Q: What does AM05 give for In3 S1 Sb1 Se1 (Cmcm) (remark: doubtful: it includes the strain energy of another functional's geometry)?
A: The enthalpy of mixing ΔH_mix from the I4/mmm end members In3SbSe2 and In3SbS2 is 0.026 meV per atom.